Computed values

Crystal; Symmetry; System; Theory; Remark; Result
hydroxylated MgO(111) surface (13.1 bridging OH per nm²) after substitution of 9.8 OH per nm² with Cl; -; lateral cell area of 0.92 nm²; rev-vdW-DF2//r2SCAN+rVV10; "a rebuilt layer, which a real surface needn't reach; this coverage is unstable against its neighbours, or a lower structure was missed"; vacuum potential energy step change from the unmodified surface, relative to the deep-slab potential 4.12 eV
SiH3SiH2_ads → SiH3_ads + SiH2_ads on the Co/Si-terminated (100) face of CoSi (areal density of preadsorbed Si = 12.8 nm⁻²); -; simulation cell of 1.17 nm² in the surface plane; r2SCAN+rVV10//rev-vdW-DF2; "not checked against measurements; the slab's lower magnetic state isn't used"; reaction energy with each species adsorbed separately -0.27 eV
an O vacancy with added H near the interface of amorphous SiO2 on amorphous InGaZnO4; -; 5.6 Å into the amorphous SiO2 from interface 1; HSE06 hybrid DFT; one site in one model; "spin-only total magnetic moment of the supercell, charge state +1 0.00 μ_B; H–Si bond length, the shortest bond of the H atom, in charge state +1 1.459 Å; IAO charge of the H atom, charge state +1 -0.15 e"
organosilicate glass (SiCOH) with one methyl group to three Si (modelled as Si30C10O55H30); -; reaction Si-CH3 + H2 → Si-H + CH4 of one molecule with one Si-CH3 bond, at one 1.83 Å bond picked as typical, with the attacked Si bonded to 3 O and 1 C, and the leaving C to 3 H and 1 Si at angles of 110°, 111° and 112° to the bond, with the molecule beside it, before it reacts; r2SCAN+rVV10; the glass is a bond-switching model; "partial charge of the attacked silicon from Bader analysis 3.16 e; net Bader charge on the departing C -0.73 e; Bader charge q of the attacking H from the incoming molecule 0.03 e; Bader charge q(H) of the transferred atom -0.03 e"
TaBr2 surface species on a TaSi2(10-12) slab with silicon termination; -; -; optB88-vdW//rev-vdW-DF2; the same calculation in rev-vdW-DF2 missed its lab check; formation energy w.r.t. Ta(s) + HBr(g) + H2(g) -3.19 eV
amorphous indium gallium zinc oxide with an atomic ratio of In:Ga:Zn = 2:2:1; -; "O atom (bonded to 2 Ga and 1 Zn; 2.71 Å from the defect) at interstitial H (charge -1; as H on metal; nearest metals In at 1.7 Å, Ga at 2.5 Å, Ga at 2.6 Å, Ga at 3.3 Å and Ga at 3.3 Å)"; LAK on r2SCAN geometries; "such values missed their lab check; a learned potential made the glass; the structure isn't a minimum in HSE06; usually not the lowest form at this charge"; NQCC C_Q for ¹⁷O 4.78 MHz
gas-phase addition reaction of MoO2F2 with HI giving MoO(OH)F2I; -; -; transition-state theory with Eckart tunneling on PW6B95-D3(BJ)//ωB97X-D3(BJ); "not checked against measurements; may be far slower at low pressure"; "log₁₀ of the rate coefficient in cm³ molecule⁻¹ s⁻¹ at 100 °C in the high-pressure limit -21.2; log₁₀ of the rate coefficient in cm³ molecule⁻¹ s⁻¹ at 200 °C in the high-pressure limit -19.6; log₁₀ of the rate coefficient in cm³ molecule⁻¹ s⁻¹ at 300 °C in the high-pressure limit -18.5; log₁₀ of the rate coefficient in cm³ molecule⁻¹ s⁻¹ at 400 °C in the high-pressure limit -17.7"
Si(100)-(2×1), with one Cl on each dimer atom; -; reaction Cl* + AsH3 → AsH2* + HCl, 1.18 nm² cell, gas at 10 Pa; transition-state theory on r2SCAN+rVV10; this method missed its lab check on sticking probabilities; "log10 of the net rate per site in s⁻¹ at 150 °C, ignoring competing reactions -11.1; log10 of the net rate per site in s⁻¹ at 250 °C, ignoring competing reactions -8.8; log10 of the net rate per site in s⁻¹ at 350 °C, ignoring competing reactions -7.2; log10 of the net rate per site in s⁻¹ at 450 °C, ignoring competing reactions -6.0"
OH-terminated α-cristobalite SiO2(101) with 4.9 single Si-OH groups per nm²; -; "band of the bend of OH bonded to Si (the 3rd highest in wavenumber of 3 such; 3 modes per cell) at the reacting site before the step Hf-O-H* + ZrCl4 → Hf-O-ZrCl3* + HCl (earlier: HfCl4 binds at O-H and loses Cl as HCl, then H2O replaces the grafted group's Cl with OH, releasing HCl (three times)), lateral cell size 1.6 nm²"; rev-vdW-DF2; "not checked against measurements; less sure, as it couples to atoms that were held"; IR intensity per cell with the field normal to the surface 77 km/mol
amorphous indium gallium zinc oxide with an atomic ratio of In:Ga:Zn = 1:1:2; -; "Ga atom (bonded to 4 O; 3.68 Å from the defect) at interstitial H (charge -1; as a hydroxyl; nearest metals Zn at 2.4 Å, Ga at 2.6 Å, Ga at 2.7 Å, Zn at 3.0 Å and Ga at 3.0 Å)"; r2SCAN meta-GGA; "such values missed their lab check; a learned potential made the glass; metals trap two of the electrons, and in HSE06 such forms are almost never as stable as charge +1"; "C_Q (e²qQ/h) of ⁷¹Ga 9.2 MHz; asymmetry parameter η of the electric field gradient tensor 0.56"
gas-phase ion-pair formation e⁻ + Si(CH2tBu)(OMe)3 → Si(CH2tBu)(OMe)2⁺ + OCH3⁻ + e⁻; -; -; B2GP-PLYP-D3(BJ)//ωB97X-D3(BJ); not checked against measurements; thermochemical onset at 0 K 9.31 eV
bare Ru(0001); -; "reaction Ru(chd)(CO)3 → C9H7O3Ru* + H* (by C-H scission; Ru(chd)(CO)3 = tricarbonyl(1,3-cyclohexadiene)ruthenium) at a full inhibitor layer of bis(dimethylamino)dimethylsilane (bound by SiMe2(NMe2)2 → SiC6H17N2* + ½ H2; 1.9 per nm²), 1.57 nm² cell, gas at 10 Pa"; transition-state theory on optB88-vdW//r2SCAN+rVV10; "not checked against measurements; an unconfirmed saddle; the inhibitors move aside, over an unknown barrier; with estimated vibrations"; "Arrhenius activation energy of the surface reaction starting from the adsorbed state at 250 °C 1.10 eV; log10(k/s⁻¹) from the adsorbed state at 250 °C -0.4; log10 of the reaction probability per surface collision at 250 °C -12.6"
4H-SiC; -; V_C-F_C pair, 4H polytype, charge +1, on the C site with 4 Si at 1.89 Å and the C site with 4 Si at 1.88 to 1.90 Å, atom: F with 1 Si at 1.64 Å, part of the defect; PBEsol ΔSCF on r2SCAN geometries; "such values missed their lab check, which had only other elements; less sure, as charge may have moved towards the hole"; F 1s core-level binding energy shift relative to substitutional F on the C site in charge state +1 -0.80 eV
the aqueous equilibrium [Mn(H2O)6]²⁺ + NH2OH ⇌ [Mn(NH2OH)(H2O)5]²⁺ + H2O; -; ligand, in any protonation state: hydroxylamine; LC-ωPBE-D3(BJ)/SMD//B3LYP-D4 with no outer waters; "the same calculation in ωB97M-V/SMD missed its lab check; the method's mean absolute error on like measurements is 8.8 log units"; common logarithm of the equilibrium binding constant at 25 °C 0.9
Au; Fm-3m; O hopping between interstitial positions; r2SCAN meta-GGA; this method missed its lab check on diffusivities; "activation barrier for 3D migration neglecting zero-point vibrational energy 0.55 eV; 3D migration energy barrier E_m with zero-point correction 0.52 eV"
low-density a-InGaZnO4 model with ρ = 5.53 g·cm⁻³; -; "O atom (bonded to 2 Ga and 1 Zn; 3.64 Å from the defect) at an O vacancy (charge +2; the missing O was bonded to 1 Ga and 3 Zn; nearest metals Ga at 2.3 Å, Zn at 2.6 Å, Zn at 3.1 Å, Zn at 3.5 Å and Ga at 3.6 Å)"; HSE06 on r2SCAN geometries; "such values missed their lab check; a learned potential made the glass"; NQCC C_Q for ¹⁷O 5.30 MHz